Calculated properties

## CaZrGeO5 in C2/c, -1.6% biaxial strain in the (001) plane
rigid-ion Morse (force field) results
E_strained − E_unstrained: 5.061 meV atom⁻¹
mean in-plane stress (negative in compression): -3.777 GPa

## In3GaAl2P6 in P3m1, #156
PBEsol results
lowest zone-center optical phonon frequency (negative if imaginary): 37.97 cm⁻¹

## MoRu2 in P-6m2, #187
r2SCAN results
DOS within ~0.2 eV of E_F: 0.899 states/eV per atom
polarization-averaged intraband plasma energy: 6.761 eV
intraband plasma frequency ω_p (E ∥ ab): 7.173 eV
Drude ħω_p (c-axis component): 5.849 eV
directionally averaged resistivity–mean free path product: 6.087 10⁻¹⁶ Ω m²
ρλ figure of merit for basal-plane transport: 5.325 10⁻¹⁶ Ω m²

## Hf2TiCoV4Ge4 in Amm2
r2SCAN results
remark: without LO-TO splitting
ω_max(Γ): 329 cm⁻¹

## PdPt5Ag2 in Immm, #71, -1.6% uniaxial strain along [001]
PBEsol results
remark: without LO-TO splitting
ω_max(Γ): 223 cm⁻¹

## BaPtSnGe2 in I4mm, #107
HSE06 results
mean atomic volume: 23.3 Å³ per atom

## Sc5SbP4 in Immm, #71
PBEsol results
mean atomic volume: 19.3 Å³ per atom

## AuO in P42/mmc, #131
PBEsol results
mean atomic volume: 14.9 Å³ per atom

## ZrNbW4 in F-43m, #216
HSE06 results
DOS within ~0.2 eV of E_F: 0.370 states/eV per atom

## Sc2GaN3 in I4/mmm, #139, -1% biaxial strain in the (001) plane
PBEsol results
theoretical band-gap energy: 0.31 eV

## LaMnNbO6 in P312, #149
r2SCAN+rVV10 results
harmonic mean of the directional hole effective masses: 1.924 m_0
largest local magnetic moment (spin contribution): 2.632 μB

## ZrAuAl2 in P4/mmm, #123, on the lattice of ZrAuGa2
r2SCAN results
room-temperature resistivity: 16.0 μΩ·cm

## InBSb2 in P-4m2, #115
PBEsol results
mean atomic volume: 25.3 Å³ per atom

## Y3ZrO in Pm-3m, #221
HSE06 results
DOS within ~0.2 eV of E_F: 1.058 states/eV per atom

## FePt (iron platinum) in P4/mmm, #123, on the lattice of TaPt
r2SCAN results
lowest zone-center optical phonon frequency (negative if imaginary): 96.47 cm⁻¹

## TaNiSi4 in R-3m, #166
PBEsol results
bulk modulus: 162 GPa